Calculations on copper on the tin site ($\mathrm{Cu_{Sn}}$) in rutile tin dioxide (charge 0, spin 3/2, about C2v symmetry, nucleus: O with 1 Cu at 1.92 Å and 2 Sn at 2.05 Å, 1.92 Å from the atom with the most spin) with DD-PBE0 on HSE06 geometries (remark: the ground state is unsure) yield an isotropic ¹⁷O hyperfine coupling a of -27.1 MHz, an axial ¹⁷O hyperfine coupling b (A∥ = a + 2b) of -9.33 MHz, a quadrupole coupling eQVzz/h of ¹⁷O of 7.85 MHz and a net spin on the atom (in its Voronoi cell) of 0.163 electrons.

With r²SCAN with HSE06 band edges, we obtain for palladium on the titanium site ($\mathrm{Pd_{Ti}}$) in rhombohedral barium titanate in R3m, #160 (dopant-favourable growth limit, (Δμ_Pd, Δμ_Ti) = (-0.08, -8.65) eV with respect to the elements) (remark: a lower state may be missing; not checked against measurements) a formation energy with Fermi level at valence band top (charge -3) of 8.20 eV.

With LAK on r²SCAN geometries, we obtain for an In atom (bonded to 5 O and 1 H; to 6 O without the defect; 2.30 Å from the defect) at an O vacancy holding one H (charge +1; as H on metal; the missing O was bonded to 3 In and 1 Ga; nearest metals Ga at 1.9 Å, In at 2.3 Å, In at 2.5 Å, In at 2.8 Å and In at 3.5 Å) in a-InGaZnO (In:Ga:Zn = 10:1:1) (remark: such values missed their lab check, which had only other elements; a learned potential made the glass) a quadrupole coupling C_Q of ¹¹⁵In of -371 MHz.

Calculations on the reaction HCl* → Cl* + H* on Si-terminated NiSi2(111) precovered with 9.5 Cl per nm² (1.15 nm² cell) with r²SCAN+rVV10//rev-vdW-DF2 (remark: the same calculation in rev-vdW-DF2 missed its lab check on clean surfaces' barriers; the surface itself rearranges; the layer rearranges into a higher form than its reference, and a lower one may exist) yield an activation barrier from the adsorbed reactant of 1.39 eV, a reverse activation barrier from the separately adsorbed products of 1.55 eV, an energy of the transition state relative to the gas-phase reactant of 1.18 eV and an energy of the transition state less that on the clean surface, both relative to the gas of 1.11 eV.

With rev-vdW-DF2, we obtain for H loss from cyclo[C(CHCH$_3$)CH(O)CHCHCH]* to the surface, giving cyclo[C(CHCH$_2$)CH(O)CHCHCH]* + H*, on Rh(100) (remark: not checked against measurements) a reaction energy (each species adsorbed separately) of -0.35 eV.

With BEEF-vdW on rev-vdW-DF2 geometries, we obtain for an ordered monolayer of the alcohol C8H18O (R-OH → RO* + H*, R = octyl, H* on a surface anion) on uncoated GaN(10$\bar{1}$0) substrate (coverage 3.04 molecules nm⁻², 1 per surface cell) (remark: not checked against measurements) a reaction energy per molecule (from the uncoated surface and the gas, negative if favourable) of -2.79 eV.

With B3LYP-D4/C-PCM, we obtain for the fourth intermediate in the aqueous cleavage of the W-O bond of WO2(OH)-OWO2OH (a cluster model of WO3) by H2O2 (keeping its O-O bond) (3 further explicit waters, etchant at 1 mol/L, a path on which the metal first binds the new group; at this point: with the bond whole and a new group other than water on the metal) a W-O distance (bond to the leaving group) of 2.353 Å.

Calculations on the reaction Zn-O + NH3 → Zn-NH2 + H-O of one molecule with one Zn-O bond in vitreous ZnSnO$_3$ (one site picked for a low TS, d(Zn–O) = 2.01 Å, CN(attacked Zn) = 4 O, CN(leaving O) = 2 Sn + 1 Zn, angles to the bond at O = 98°, 132°) with PBE0-D3(BJ) on r²SCAN+rVV10 geometries (remark: barely checked against measurements; a learned potential made the glass; other bonds change too; probably about 0.2 eV too low, to judge by coupled cluster on molecules; the search is unsure in glasses with a metal; the energy may include a settling of the glass; a higher saddle may lie on the way) yield a transition-state energy (relative to the free gas and the empty glass) of 0.59 eV.